With HISS, we obtain for Ta<sub>Al</sub> in α-alumina in R-3c (spin magnetic moments of 2 and 3 μB in charge states 0 and -1, respectively) (remark: this method missed its lab check) a (0/-) level relative to the valence band maximum of 7.48 eV and a (0/-) level's depth below the conduction band minimum of 1.97 eV. Calculations on Au<sub>i</sub> in cubic boron phosphide with DD-RSH-CAM (remark: a lower state may be missing; not converged with the cell's size; spin-orbit coupling matters here, and is left out; less sure for a partly filled d or f shell; a charge may not be stable; this method missed its lab check) yield a (0/-) level relative to the valence band maximum of 1.61 eV and a (0/-) level's depth below the conduction band minimum of 0.35 eV. Calculations on Ti<sub>B</sub> in c-boron arsenide (spin magnetic moments of 1 and 2 μB in charge states 0 and -1, respectively) with r2SCAN (remark: this method missed its lab check) yield a (0/-) level relative to the valence band maximum of 1.05 eV and a (0/-) level's depth below the conduction band minimum of 0.33 eV. With G0W0@r2SCAN + r2SCAN relaxation energies, we obtain for Pb on Ca's site in CaF2 in Fm-3m (remark: spin-orbit coupling matters here, and is left out; the host's gap may be too narrow; not converged with the cell's size; not checked against measurements) a (0/2-) level relative to the valence band maximum of 9.98 eV. With DD-r2SCAN, we obtain for Ti<sub>Ga</sub> in zinc blende gallium phosphide in F-43m (spin magnetic moments of 0 and 1 μB in charge states +1 and 0, respectively) a (+/0) level relative to the valence band maximum of 0.67 eV and a (+/0) level's depth below the conduction band minimum of 1.68 eV. Measurements on GaP (F-43m) find a defect level above the valence band of 1 eV (for Ti, donor) and a defect level above the valence band of 1 eV (for Ti, donor, substitutional, DLTS and DLOS). Calculations on Si on Mo's site beside a vacancy of S in free-standing monolayer 2H-MoS2 with r2SCAN+rVV10 + SOC (remark: such values missed their lab check) yield a (-/2-) level relative to the valence band maximum of 2.31 eV, a (-/2-) level's depth below the conduction band minimum of -0.58 eV and a charge-state transition energy E(-1/-2) on the absolute vacuum scale of -3.81 eV. With HSE06, we obtain for the Ge<sub>Si</sub>–In<sub>Si</sub> pair in c-silicon (spin magnetic moments of 1 and 0 μB in charge states 0 and -1, respectively) a (0/-) level relative to the valence band maximum of 0.17 eV and a (0/-) level's depth below the conduction band minimum of 0.97 eV. Calculations on Si<sub>B</sub> in h-boron nitride in P6<sub>3</sub>/mmc (spin magnetic moments of 0 and 1 μB in charge states +1 and 0, respectively) with HSE06 yield a (+/0) level relative to the valence band maximum of 3.51 eV and a (+/0) level's depth below the conduction band minimum of 2.04 eV. Experiment gives BN (h-BN, P63/mmc) a defect level below the conduction band of 1.2 eV (film, for Si, donor, approximate, measured above 700 K, temperature-dependent resistivity). With r2SCAN+rVV10, we obtain for the adjacent Co_W–O_Se complex in free-standing monolayer 2H-WSe<sub>2</sub> (remark: such values missed their lab check) a (+/0) level relative to the valence band maximum of 0.18 eV, a (+/0) level's depth below the conduction band minimum of 1.52 eV, a charge-state transition energy E(+1/0) on the absolute vacuum scale of -5.16 eV, a (0/-) level relative to the valence band maximum of 1.16 eV, a (0/-) level's depth below the conduction band minimum of 0.54 eV and a charge-state transition energy E(0/-1) on the absolute vacuum scale of -4.18 eV. With r2SCAN+rVV10 + SOC, we obtain for Pb_Sn in free-standing monolayer 1T-SnSe<sub>2</sub> (remark: such values missed their lab check) a (2+/+) level relative to the valence band maximum of -0.29 eV, a (2+/+) level's depth below the conduction band minimum of 1.36 eV, a charge-state transition energy E(+2/+1) on the absolute vacuum scale of -6.58 eV, a (+/0) level relative to the valence band maximum of -0.55 eV, a (+/0) level's depth below the conduction band minimum of 1.63 eV and a charge-state transition energy E(+1/0) on the absolute vacuum scale of -6.85 eV. Calculations on Zn<sub>Sn</sub> in rutile tin dioxide in P4<sub>2</sub>/mnm (spin magnetic moments of 2 and 1 μB in charge states 0 and -1, respectively) with DD-r2SCAN (remark: the same atoms are lower as another defect) yield a (0/-) level relative to the valence band maximum of 1.68 eV and a (0/-) level's depth below the conduction band minimum of 2.31 eV. With HSE06, we obtain for Cu on Ga's site next to Si on Ga's site in zinc-blende GaAs in F-43m (in its lowest form at each charge) a (0/-) level relative to the valence band maximum of 0.28 eV, a pressure coefficient of ε(0/-1) − E<sub>V</sub> of 0 meV/GPa and a pressure coefficient of E<sub>C</sub> − ε(0/-1) of 117 meV/GPa. Calculations on B<sub>Sb</sub> in orthorhombic antimony trisulfide (Wyckoff position 4c, coordinated by 6 S at an average distance of 2.84 Å) with DD-RSH-CAM (remark: a lower state may be missing) yield a (0/2-) level relative to the valence band maximum of 1.42 eV and a (0/2-) level's depth below the conduction band minimum of 0.40 eV. With HISS, we obtain for Sb on N's site in wurtzite AlN in P63mc (net spin 3 μB at charge +3 and 2 μB at charge +2) (remark: the spin is unsure; this method missed its lab check) a (3+/2+) level relative to the valence band maximum of 1.21 eV and a (3+/2+) level's depth below the conduction band minimum of 5.41 eV. Calculations on an extra Ti atom in porous organosilicate dielectric (SiCOH) with 2 CH3 : 3 Si (average of the lowest-energy sites of the cells) with DD-PBE0 on r2SCAN geometries (remark: not checked against measurements; the glass is a bond-switching model; this method may prefer other sites) yield a (+/0) level relative to the valence band maximum of 6.67 eV. With G0W0@r2SCAN + r2SCAN relaxation energies, we obtain for interstitial Ru in YAl3N4 in Cm (an ordered alloy) (remark: a lower state may be missing; less sure for a partly filled d or f shell; the host's gap may be too narrow; the guest may have taken a host atom's site; not converged with the cell's size; not checked against measurements) a (2+/+) level relative to the valence band maximum of 1.87 eV. Calculations on the Mg<sub>Si</sub>–Si<sub>N</sub> pair in β-silicon nitride (N sublattice position coordinated by 3 Si atoms, mean separation 1.73 Å, total spin magnetization 1 μB (charge state 0), 0 μB (charge state -1), metastable state of the 0 defect) with HSE06 (remark: it has rearranged away from the named sites) yield a (0/-) level relative to the valence band maximum of 3.50 eV and a (0/-) level's depth below the conduction band minimum of 2.26 eV. Calculations on a single interstitial Ga atom in a-La<sub>2</sub>O<sub>3</sub> (average of the lowest-energy sites of the cells) with r2SCAN+rVV10 on r2SCAN geometries (remark: not checked against measurements; a learned potential made the glass; charge or spin leaves the guest in some cells; a charge between them is left out, as it didn't stay on the guest) yield a (3+/+) level relative to the valence band maximum of 2.58 eV. With DD-r2SCAN, we obtain for Ga on Zn's site next to a vacancy of O in wurtzite ZnO in P63mc (net spin 0 μB at charge +3 and 1 μB at charge +2, in a metastable form at charge +2) (remark: one charge is never the lowest (negative U); the pair isn't bound at some charges) a (3+/2+) level relative to the valence band maximum of 2.28 eV and a (3+/2+) level's depth below the conduction band minimum of 1.06 eV. Calculations on Y on Hf's site next to interstitial H in monoclinic HfO2 in P21/c (net spin 1 μB at charge -1 and 0 μB at charge -2, in a metastable form at charge -1) with r2SCAN (remark: one charge is never the lowest (negative U); the pair isn't bound at some charges; this method missed its lab check) yield a (-/2-) level relative to the valence band maximum of 2.11 eV and a (-/2-) level's depth below the conduction band minimum of 2.48 eV. With r2SCAN with HSE06 band edges, we obtain for Bi on the Al site in InAl3As4 in P-43m (ordered alloy) (remark: spin-orbit coupling matters here, and is left out) a (2+/+) level relative to the valence band maximum of 0.37 eV, a (2+/+) level's depth below the conduction band minimum of 1.78 eV, a (+/0) level relative to the valence band maximum of 0.92 eV and a (+/0) level's depth below the conduction band minimum of 1.23 eV. With r2SCAN, we obtain for a single interstitial Ni atom in a-GeS<sub>2</sub> (average of the lowest-energy sites of the cells) (remark: not checked against measurements; a learned potential made the glass; the guest binds to a flaw of the glass in some cells) a (0/-) level relative to the valence band maximum of 1.23 eV. Calculations on Cl/2H-WS<sub>2</sub> (adatom on a free-standing monolayer, ε<sub>xx</sub> = ε<sub>yy</sub> = +2%) with rev-vdW-DF2 (remark: such values missed their lab check) yield a (+/0) level relative to the valence band maximum of -0.07 eV, a (+/0) level's depth below the conduction band minimum of 1.52 eV, a charge-state transition energy E(+1/0) on the absolute vacuum scale of -5.94 eV, a (0/-) level relative to the valence band maximum of 0.88 eV, a (0/-) level's depth below the conduction band minimum of 0.57 eV and a charge-state transition energy E(0/-1) on the absolute vacuum scale of -4.99 eV. Calculations on La<sub>Sn</sub> in zinc orthostannate in P4<sub>1</sub>22 with DD-RSH-CAM (remark: less sure for a partly filled d or f shell; a charge may not be stable; the carriers may be the host's own; the host's gap may be too wide; this method missed its lab check) yield a (+/0) level relative to the valence band maximum of 1.80 eV and a (+/0) level's depth below the conduction band minimum of 2.98 eV. With r2SCAN with HSE06 band edges, we obtain for Ar<sub>i</sub> in cubic zinc sulfide (remark: the carriers may be the host's own; a lower state may be missing; the host's gap may be too narrow) a (2+/0) level relative to the valence band maximum of 1.14 eV and a (2+/0) level's depth below the conduction band minimum of 2.24 eV. With HISS, we obtain for Co<sub>Si</sub> in 3C-silicon carbide in F-43m (spin magnetic moments of 0 and 1 μB in charge states +1 and 0, respectively) (remark: this method missed its lab check) a (+/0) level relative to the valence band maximum of 0.98 eV and a (+/0) level's depth below the conduction band minimum of 1.77 eV. Calculations on the Be<sub>C</sub>–Vac<sub>C</sub> pair in carbon in Fd-3m (spin magnetic moments of 1 and 0 μB in charge states +1 and 0, respectively) with HISS (remark: this method missed its lab check) yield a (+/0) level relative to the valence band maximum of 0.20 eV and a (+/0) level's depth below the conduction band minimum of 5.82 eV. With r2SCAN, we obtain for O interstitial in amorphous In-Ga-Zn-O (In:Ga:Zn = 3:2:1) (where the defect of charge 0 is a peroxide species, first O coordinated to Ga at 1.88 Å and In at 2.26 Å, second to In at 2.10 and 2.24 Å) (remark: a learned potential made the glass; not checked against measurements, and a related check on crystals missed; one site in one model) a (0/2-) level relative to the valence band maximum of 0.55 eV. Calculations on Pd<sub>i</sub> in Al<sub>2</sub>SbAs in P-4m2 (alloy with ordered site occupancies) with r2SCAN+rVV10 with HSE06 band edges (remark: a lower state may be missing; spin-orbit coupling matters here, and is left out; less sure for a partly filled d or f shell) yield a (+/0) level relative to the valence band maximum of 0.38 eV and a (+/0) level's depth below the conduction band minimum of 0.96 eV. With r2SCAN with HSE06 band edges, we obtain for Si<sub>O</sub> in cubic scandium oxide in Ia-3 (remark: an unsure finite-size correction; the host's gap may be too narrow) a (6+/4+) level relative to the valence band maximum of 2.50 eV and a (6+/4+) level's depth below the conduction band minimum of 3.19 eV. With r2SCAN with HSE06 band edges, we obtain for C<sub>O</sub> in normal spinel magnesium aluminate (remark: an unsure finite-size correction; the host's gap may be too narrow) a (6+/4+) level relative to the valence band maximum of 1.18 eV and a (6+/4+) level's depth below the conduction band minimum of 6.00 eV. Calculations on the P<sub>N</sub>–H<sub>i</sub> pair in wurtzite gallium nitride (spin-polarized, total moment 1 μB at charge state 0 and 0 μB at charge state -1, not the lowest-energy structure but a metastable one at charge state -1) with HSE06 (remark: one charge is never the lowest (negative U)) yield a (0/-) level relative to the valence band maximum of 2.38 eV and a (0/-) level's depth below the conduction band minimum of 0.83 eV.